Calculated properties

## Tm2CdS4 thiospinel
HSEsol results
formation energy: -1.91 eV/atom